Calculated properties

Q: What does r2SCAN+rVV10 give for anti-Th3P4-type La₄Sb₃?
A: The La RMS displacement per axis at 0 K is 0.039 angstrom and the Sb RMS displacement per axis at 0 K is 0.039 angstrom.

Q: What does r2SCAN+rVV10 give for BTe (R-3m)?
A: The B RMS displacement per axis at 0 K is 0.058 angstrom and the Te RMS displacement per axis at 0 K is 0.034 angstrom.

Task: estimate the r2SCAN result for Ho2 S4 Zn1 (Pnma).
Answer: Ho RMS displacement per axis at 0 K 0.036 angstrom, Zn RMS displacement per axis at 0 K 0.049 angstrom and S RMS displacement per axis at 0 K 0.052 angstrom

Q: What does r2SCAN give for Ba4 La2 O12 Ru1 Sb1 (C2/m)?
A: The Ba RMS displacement per axis at 0 K is 0.040 angstrom, the La RMS displacement per axis at 0 K is 0.031 angstrom, the Ru RMS displacement per axis at 0 K is 0.030 angstrom, the Sb RMS displacement per axis at 0 K is 0.028 angstrom and the O RMS displacement per axis at 0 K is 0.066 angstrom.